Calculated properties

MgBr₂(0001)/Te(101̄0) was studied in r²SCAN+rVV10, where its work of separation per unit area equals 0.164 J m-2, its minimum distance across the interface d_min equals 3.63 Å and its interface dipole (ID) equals -0.0839 eV.
Within r2SCAN, SiO₂ with an AlZr overlayer (remark: a learned potential made the glass) is found to have an eWF of 3.79 eV, a metal work function after separation from the dielectric of 3.85 eV and an unrelaxed work of adhesion of 1.10 J m-2.
Within r²SCAN+rVV10 with HSE06 band edges, P63/mmc InSe(0001) on P-3m1 La2O3(01-11), fit 2 is found to have a VBM of the film relative to the substrate of 0.559 eV and a CBM of the film relative to the substrate of -3.59 eV.
Within r2SCAN, PbHg4Zn4Sn3O16 (P2) is found to have an E_form of -1.24 eV per atom.
Within r²SCAN+rVV10, cubic ZnS(110)/Cu₃NbS₄(110) is found to have a minimum distance across the interface d_min of 2.19 Å.
Within r2SCAN, Ta₄NiAs (I422) is found to have a B0 of 232 GPa.
Within r2SCAN, K3W4O12 (Im-3m) is found to have a shear modulus μ of 142 GPa and a Young's modulus of 354 GPa.
Within HSE06+SOC, the GeSn (6.25% Sn)/GaAsSb (31.25% Sb) heterojunction grown on GaAs(110) (remark: this method failed a lab check: barrier for electrons) is found to have a CBM of the second layer relative to the first layer of 0.197 eV.
CdCl₂(0001)/trigonal Pr₂O₃(0001) was studied in r²SCAN+rVV10, where its work of separation per unit area equals 0.389 J m-2, its minimum distance across the interface d_min equals 3.23 Å and its interface dipole (ID) equals -0.295 eV.
Within HSE06+SOC, the InGaAs (37.5% In)/In₀.₃₁₂₅Al₀.₃₇₅Ga₀.₃₁₂₅As heterojunction grown on In₀.₃₇₅Ga₀.₆₂₅As(001) is found to have a CBM of the second layer relative to the first layer of 0.388 eV, a VBM of the first layer relative to the second layer of 0.201 eV, a calculated band gap Eg of the first layer of 0.743 eV and a calculated band gap Eg of the second layer of 1.33 eV.
LaCu₂(101̄1)/InGaO₃(112̄0) was studied in r²SCAN+rVV10 (remark: this method failed a lab check: work of separation), where its work of separation per unit area equals 2.63 J m-2.
Within r2SCAN, ScTi14Re5OsB18 (Pm) is found to have a volume of 10.6 Å3/atom.
Within r²SCAN+rVV10 with HSE06 band edges, P-3m1 CaI2(0001) on P63mc ZnO(11-20) is found to have a VBM of the film relative to the substrate of -0.355 eV and a CBM of the film relative to the substrate of 1.40 eV.
a MgCu₂(100) contact on NaF(100) was studied in r²SCAN+rVV10 with HSE06 band edges (remark: this method failed a lab check: a barrier's change between two metals on one substrate), where its n-type barrier height equals 2.23 eV and its p-type barrier height equals 6.61 eV.
Within r²SCAN+rVV10 with HSE06 band edges, a HfIr₃(100) contact on CaS(100), fit 2 (remark: this method failed a lab check: a barrier's change between two metals on one substrate) is found to have an n-type barrier height of 0.762 eV and a p-type barrier height of 2.63 eV.
Within r²SCAN+rVV10, Er₂OsIr (P4/mmm) (partner: Cu(001)) is found to have a r2SCAN+rVV10 work of adhesion Wad with Cu(001) of 4.23 J m-2.